Calculated properties

tetragonal MnFeSe2 [I-42d] by r²SCAN => bulk modulus 55 GPa
monoclinic MgTa2O5 [C2/m] by r²SCAN (remark: the magnetic order is undecided) => net magnetic moment 0.12 μB per atom